Calculated properties

Task: estimate the r²SCAN result for orthorhombic LaMnAl₄ in Pmma, #51.
Answer: Al 3p orbital occupancy per atom 2.1 and Al 3p-band center vs. EF (occupied states) -3.23 eV

Task: estimate the r2SCAN+U result for orthorhombic Sr₂Pb₂CuFeO₆ in Pmc2₁, #26.
Answer: Pb 6s orbital occupancy per atom 1.7, centroid of the occupied Pb 6s PDOS (E_VBM = 0) -7.01 eV, Pb 6p orbital occupancy per atom 1.3, centroid of the occupied Pb 6p PDOS (E_VBM = 0) -3.59 eV, Cu 3d orbital occupancy per atom 9.6 and centroid of the occupied Cu 3d PDOS (E_VBM = 0) -2.12 eV

Q: What does r²SCAN give for BaZr4(PO4)6 in R-3?
A: The O 2p orbital occupancy per atom is 5.0 and the centroid of the occupied O 2p PDOS (E_VBM = 0) is -2.53 eV.

Q: What does r²SCAN give for monoclinic Na₂NpS₃ in C2/m, #12?
A: The Np 6d orbital occupancy per atom is 2.3, the Np 5f orbital occupancy per atom is 3.9, the centroid of the occupied Np 5f PDOS (E_VBM = 0) is -0.69 eV, the S 3p orbital occupancy per atom is 4.8 and the centroid of the occupied S 3p PDOS (E_VBM = 0) is -1.88 eV.